an extra Ar atom in amorphous WN, in one cell, at the most stable site, with nearby atoms W 2.54, N 2.59, N 2.62, N 2.64, N 2.68, W 2.90, W 2.92, W 3.15, W 3.19 Å away by r2SCAN (remark: a most stable site has a host atom moved to another place, and a lower one may have been missed; a learned potential made the glass) → Ar vib. freq. (lowest of 3, fixed host) 179 1/cm, median of the three argon vibration frequencies in the frozen-host approximation 186 1/cm, highest of the three Ar vibrational frequencies with host atoms fixed 294 1/cm